Calculated properties

Q: What does HSE06 on r2SCAN+rVV10 geometries give for Mg-doped zincblende Al0.67Sc0.33N (12.5% cation substitution) with charge-compensating vacancies on 4.17% of the N sites (stress-free, one quasi-random Al26Sc16Mg6N46 cell) (remark: this method missed its lab check)?
A: The calculated band gap (counting any defect levels) is 2.54 eV.

Task: estimate the DD-PBE0 on r2SCAN+rVV10 geometries result for TiO2 (rutile) ((100) film strained 50% of the way to the lattice of MoO2, space group Pnnm) (remark: not checked against measurements).
Answer: calculated band gap 3.13 eV

Q: What does r2SCAN+rVV10 give for perovskite SrTiO3 with 2 La for Sr and 1 Sr vacancy in 8 formula units (lowest arrangement found, stress-free, space group P-4m2) (remark: not checked against measurements)?
A: The calculated band gap is 2.53 eV.

Task: estimate the HSE06 on r2SCAN+rVV10 geometries result for rutile-type TiO2 with 1 Al on the Ti sublattice and 1 F on the O sublattice per 8-formula-unit cell (lowest arrangement found, (110) film clamped to the lattice of SnO2, space group P1) (remark: not checked against measurements).
Answer: calculated band gap 3.88 eV

Q: What does DD-PBE0 on r2SCAN+rVV10 geometries give for Hf-substituted anatase TiO2 (1 Hf on Ti sites per 8 formula units) ((101) film at -2% biaxial strain, space group Cm) (remark: not checked against measurements)?
A: The calculated band gap is 3.67 eV.

Task: estimate the HSE06 on r2SCAN+rVV10 geometries result for polar Pca2₁ ZrO2 containing Gd on 6.25% of cation sites together with compensating O-site vacancies on 1.56% of O sites ((001) film at -3% biaxial strain, one quasi-random Zr30Gd2O63 cell, uniform polarization reversal with oxygen crossing the cation planes, through Pbcm) (remark: 4f levels left out).
Answer: calculated band gap (at the transition state) 4.79 eV

Task: estimate the r2SCAN+rVV10 result for rocksalt-structured AlN with substitutional Hf (6.25% of cation sites) and charge-compensating cation vacancies (2.08% of cation sites) (stress-free, one quasi-random Al44Hf3N48 cell) (remark: the same calculation in HSE06 missed its lab check).
Answer: calculated band gap (counting any defect levels) 2.92 eV

Task: estimate the r2SCAN+rVV10 result for wurtzite-structure AlN containing 8.33 at.% magnesium and 4.17 at.% tantalum relative to total cations (stress-free, one quasi-random Al42Mg4Ta2N48 cell) (remark: the same calculation in HSE06 missed its lab check).
Answer: calculated band gap (counting any defect levels) 3.35 eV

Q: What does HSE06 on r2SCAN+rVV10 geometries give for cation–anion codoped Pca2₁ ZrO2 (Y on 6.25% of cation sites, F on 3.12% of anion sites) (stress-free, one quasi-random Zr30Y2O62F2 cell, lowest unconstrained path found for polarization reversal in 32 formula units)?
A: The calculated band gap (at the transition state) is 5.77 eV.

Task: estimate the DFT-PBEsol result for P42/nmc tetragonal HfO2, Ca on 3.12% of cation sites, compensating O vacancies on 1.56% of O sites (clamped to the polar phase's (111) plane at -1% biaxial strain, in its own lowest orientation, one quasi-random Hf31CaO63 cell) (remark: not checked against measurements; the tetragonal cell is distorted, and is tetragonal only on average).
Answer: calculated band gap (counting any defect levels) 4.22 eV

Task: estimate the HSE06 on r2SCAN+rVV10 geometries result for P42/nmc tetragonal ZrO2, Y on 12.5% of cation sites, compensating O vacancies on 3.12% of O sites (clamped to the polar phase's (111) plane at -2% biaxial strain, in its own lowest orientation, one quasi-random Zr28Y4O62 cell) (remark: not checked against measurements).
Answer: calculated band gap (counting any defect levels) 5.55 eV

Q: What does HSE06 on r2SCAN+rVV10 geometries give for polar Pca2₁ ZrO2 containing Ca on 3.12% of cation sites together with compensating O-site vacancies on 1.56% of O sites ((001) film at -3% biaxial strain, one quasi-random Zr31CaO63 cell) (remark: not checked against measurements)?
A: The calculated band gap (counting any defect levels) is 5.08 eV.

Q: What does HSE06 on r2SCAN+rVV10 geometries give for layered hexagonal (held flat) GaN with Sb on 4.17% of the cation sites (stress-free, one quasi-random Ga46Sb2N48 cell) (remark: this method missed its lab check)?
A: The calculated band gap (counting any defect levels) is 1.22 eV.

Q: What does DFT (LDA) give for zinc blende Al0.75Sc0.25N with In on 2.08% of the cation sites (stress-free, one quasi-random Al35Sc12InN48 cell) (remark: the same calculation in HSE06 missed its lab check)?
A: The calculated band gap (counting any defect levels) is 2.91 eV.

Q: What does DFT (LDA) give for Ti-substituted Pca2₁ Hf0.5Zr0.5O2, 6.25% of cation sites (clamped to the polar phase's (001) plane at -3% biaxial strain, in its own lowest orientation, one quasi-random Hf15Zr15Ti2O64 cell) (remark: not checked against measurements)?
A: The calculated band gap (counting any defect levels) is 3.07 eV.

Task: estimate the HSE06 on r2SCAN+rVV10 geometries result for brookite TiO2 with 2 Y for Ti and 1 O vacancy in 16 formula units (lowest arrangement found, stress-free, space group P1) (remark: not checked against measurements; the brookite cell is partly reconstructed; the brookite cell's phonons weren't tested).
Answer: calculated band gap 4.32 eV